Y₅Al₂Sb [Cmcm, #63] | r²SCAN | net transport spin polarization along the majority-spin direction: 0.0 % | smallest principal value of the plasma frequency tensor: 1.05 eV | highest Drude plasma frequency along any direction: 1.50 eV | electron mean free path–resistivity product λρ_0: 54.4 10⁻¹⁶ Ω m² | resistivity times electron mean free path along the axis where the product is smallest: 40.7 10⁻¹⁶ Ω m² | resistivity × electron MFP, worst axis: 73.6 10⁻¹⁶ Ω m²
ZrPtAl [P-62m] | anisotropic Eliashberg theory in PBEsol | anisotropic Eliashberg Tc: 2.8 K
GaRhO₃ [R-3, #148], gap: HSE06, wavelength: 589, thickness: 500 | r2SCAN with independent particles and HSE06's gap, where absorption reaches 1 per μm (remark: by direct transitions alone, 0.04 eV above the indirect gap) | absorption onset (α = 1 μm⁻¹): 3.39 eV
RaAc₂Te₃S₃ [P2₁/m, #11] | r2SCAN+rVV10, from the optical spectrum | Drude plasma frequency: 4.98 eV
CsRbBr₅Cl [Pmn2₁, #31] | DD-RSH-CAM with spin-orbit coupling | computed smallest vertical gap relative to the band gap Eg, both from DD-RSH-CAM: 0.08 eV
ZrRhBi [F-43m, #216] | r2SCAN+D4 | atomic volume: 22 Å³/atom
Zr2Ni12P7 [P-6] | r2SCAN, from the optical spectrum | Drude plasma frequency: 1.62 eV
Sr₂AlSbO₆ [I4/mmm, #139] | r²SCAN | DOS effective mass of electrons mde: 0.34 m0 | electron effective mass in the lightest direction: 0.34 m0 | largest principal value of the conduction-band effective mass tensor: 0.35 m0 | CB to CB+1 separation ΔE at the CBM k-point: 2.95 eV | hole DOS mass: 3.45 m0 | lowest hole effective mass in any crystal direction: 1.07 m0
InTeI [P2₁/c, #14] | r²SCAN | highest hole effective mass in any crystal direction: 3.29 m0 | energy separation to the next band at the valence band maximum: 0.08 eV | minimum energy separation to the next conduction band for states near the CBM: 0.08 eV | minimum energy spacing between the highest and second-highest valence bands near the band edge: 0.00 eV | average in-plane electron effective mass (r2SCAN): 0.72 m0
Be(N₃)Br [P2/c, #13] | r2SCAN+rVV10 | computed smallest direct gap: 4.46 eV
Li2PdP [F-43m] | linear response in PBEsol | dimensionless e-ph coupling constant: 0.76
ZrNbGe₂Sb₂ [P4mm, #99] | r²SCAN | r2SCAN square-wire resistivity ρ (w = 8 nm, T = 300 K): 49.3 μΩ-cm
Be₄AlAsSe₄ [R3m, #160] | r2SCAN+rVV10 | atomic volume: 18 Å³/atom
bismuth sulfide (Bi₂S₃) [Pnma, #62] | r2SCAN+rVV10 | D_calc: 6.72 g/cc | ΔE vs. competing phases: 25 meV per atom | energy of cohesion: 3.29 eV/atom; vs measured: Bi2S3 (orthorhombic, Pnma): density = 6.78 g/cm³ (298 K)
YCu₂Si₂ [I4/mmm, #139] | r²SCAN | heat of formation: -0.6 eV/atom
KZn₂As₂ [I4/mmm, #139] | linear response in PBEsol | dimensionless e-ph coupling constant: 0.38
Co₂H [Pn-3m, #224] | r²SCAN | atomic volume: 8 Å³/atom
Sc₃TaC₂ [R-3m, #166] | r²SCAN | D_calc: 5.81 g/cc | ΔE vs. competing phases: -7 meV per atom | energy of cohesion: 6.49 eV/atom | D(EF): 0.51 per eV per atom
Pt₃P₂S₈ [P-3m1, #164] | r2SCAN+D4 | net magnetization: 0.0 μB per atom
Pt₃B₂ [R-3c, #167], NM calculation | r²SCAN | atomic volume: 12 Å³/atom
PaRuSn [Pnma, #62] | r²SCAN | net transport spin polarization along the majority-spin direction: 0.0 % | smallest principal value of the plasma frequency tensor: 1.68 eV | highest Drude plasma frequency along any direction: 2.18 eV | electron mean free path–resistivity product λρ_0: 26.6 10⁻¹⁶ Ω m² | resistivity times electron mean free path along the axis where the product is smallest: 22.1 10⁻¹⁶ Ω m² | resistivity × electron MFP, worst axis: 31.6 10⁻¹⁶ Ω m²
ordered RaSr₀.₅Ca₀.₅ [P4/mmm, #123] | PBEsol | heat of formation: 0.1 eV/atom
Cs₃MoN₃ [C2/m, #12], temperature: 300 | Boltzmann equation in PET-MAD, on a structure that the potential relaxed and DFT didn't | directionally averaged lattice contribution to the thermal conductivity at room temperature (MLFF + BTE): 0.57 W/(m·K) | lattice thermal conductivity (LTC) along the highest-LTC direction, MLFF-based BTE, 300 K: 0.75 W/(m·K) | MLIP-BTE phonon thermal conductivity at room temperature, minimised over all directions: 0.42 W/(m·K) | ratio of maximum to minimum directional lattice thermal conductivity at room temperature from the Boltzmann transport equation with a machine learning interatomic potential: 1.77 | average isotopically pure lattice thermal conductivity at room temperature (BTE, machine-learning potential): 0.58 W/(m·K) | average fractional linewidth Γ/ω at room temperature from the phonon BTE with an ML potential: 6.6 %
α-zirconium nitride chloride, gap: G0W0 | the Bethe-Salpeter equation (on r2SCAN's bands, from G0W0's gap) | computed E_opt (lowest bright exciton, QP gap from G0W0): 2.80 eV